First-principles data

Crystal	Symmetry	Case	Theory	Remark	Calculated band gap [eV]	lab value
SbAsS$_{3}$	Pmn2$_{1}$, #31	-	DSH	-	1.66	SbAsS3 (amorphous): optical gap = 1.93 eV (film, 298 K, indirect allowed Tauc fit, as-prepared, optical transmission)
TlNbO3	P4mm	-	evGW0@PBEsol	-	3.42	-
MgRuO$_{4}$	Pnc2, #30	under biaxial strain of -0.8% in the (001) plane	HSE06	doubtful	0.88	-
KRb3Ge2As4	Cm	-	evGW0@r2SCAN	-	1.96	-
ordered Sc$_{0.625}$Al$_{0.375}$N	Immm, #71	-	DD-r2SCANH	-	1.69	-
ordered Mg$_{0.6}$Zn$_{0.4}$Se$_{0.4}$Te$_{0.6}$	R3m, #160	under biaxial strain of +1% in the (10-10) plane	HSE06	-	1.79	-
RbHgScF$_{6}$	P312, #149	uniaxial strain ∥ [11-20]: +1.2%	HSE06	-	5.40	-
SrSnN$_{2}$O$_{8}$	C2/m, #12	-	HSE06	-	4.69	-
AgCuIn$_{2}$S$_{2}$Te$_{2}$	C2, #5	-	HSE06	-	0.96	-
Ag2CdI4	P-42m	-	DD-PBE0	-	3.32	-
magnesium hafnium phosphide (MgHfP2)	R-3m, no. 166	-	HSE06	-	0.00	-
ordered Hg$_{0.5}$Zn$_{0.5}$BeSSe	Cmm2, #35	-	evGW@r2SCAN	-	2.75	-